First-principles data

Crystal, Space group, experiment, Functional, Remark, Magnetization M [μ_B/atom]
HgCdOSe, Pca21, -, HSEsol, -, 0.00
ClF2Ho, "P4_2/mnm, No. 136", -, r²SCAN+rVV10, 4f moments left out, 0.00
AgCd2AlS4, I-42m, -, r²SCANh, -, 0.00
Co12Nb2P7, "P-6, No. 174", -, DFT (r2SCAN), -, 0.47
Li2O6WZr, "R3, No. 146", -, DFT (r2SCAN), -, 0.00
MgTi3N4, I4/mmm, -, DFT (r2SCAN), -, 0.00
Co7SbSi16, "Fm-3m, No. 225", -, DFT (r2SCAN), -, 0.00
Ta3Nb2Re, Cmmm, -, DFT (r2SCAN), -, 0.00
FeGe3Lu8O20, "P1, No. 1", -, HSEsol, -, 0.00
magnesium dicarbide (MgC2), "P4_2/mnm, No. 136", -, hybrid DFT (HSE06), -, 0.00
Sc2MgO, R-3m, -, DFT (r2SCAN), -, 0.00
Ge4O9Sn, "C2, No. 5", -, DFT (r2SCAN), -, 0.00
InPt5, "Cmmm, No. 65", -, DFT (r2SCAN), -, 0.00
Fe3NNi, "Pm-3m, No. 221", saturation moment per atom = 1.44 μB, DFT (r2SCAN), -, 1.77
GeO3Zr, "R-3, No. 148", -, r²SCAN+U+rVV10, -, 0.00
Cu3RhSc4, "Pmmm, No. 47", -, DFT (r2SCAN), -, 0.00
AgBi3S5, "C2/m, No. 12", -, hybrid DFT (HSE06), -, 0.00
indium monoantimonide (InSb), -, -, DFT (PBEsol), -, 0.00
La10O3Sn4, "I4/mmm, No. 139", -, DFT (r2SCAN), -, 0.00
Fe3GaSn2, "P6/mmm, No. 191", -, DFT (r2SCAN), -, 0.00
Ac5Te7, "C2/m, No. 12", -, r²SCAN+rVV10, -, 0.00
CaHgO2, "R-3m, No. 166", -, HSE06+D3, -, 0.00
Ga2Te3, Cc, -, vdW-DF3-opt2, -, 0.00
AlAsS2Zn2, "P3m1, No. 156", -, DFT (r2SCAN), -, 0.00
NaTl7S8O24F8, Cm, -, hybrid DFT (HSE06), -, 0.00
Mn3CrSe6, R-3, -, r²SCAN+rVV10, -, 1.50
cubic ZrO2, Fm-3m, -, r²SCAN+rVV10, -, 0.00
Zr2Al3, Fdd2, -, DFT (r2SCAN), -, 0.00
UCoGa5, P4/mmm, -, DFT (r2SCAN), -, 0.00
AgAlMg2S4, "I-42m, No. 121", -, r²SCAN+rVV10, -, 0.00
Al18BIn17P36, "Pm, No. 6", -, r²SCANh, -, 0.00
Ac3P2S, Immm, -, DFT (PBEsol), -, 0.00